loss of one H atom from adsorbed CH3C(CH2)C(C)CH2 to the Ru(10-15) surface, leaving CH2C(C)C(CH2)CH2* and H* by harmonic transition-state theory on optB88-vdW//rev-vdW-DF2 (remark: the same calculation in rev-vdW-DF2 missed its lab check on barriers) => log10 of the forward rate constant in s⁻¹ (200 °C) 4.9, log10 of the forward rate constant in s⁻¹ (300 °C) 6.2, log10 of the forward rate constant in s⁻¹ (400 °C) 7.2, log10 of the backward rate constant in s⁻¹ (300 °C, per site at unit coverages) 5.7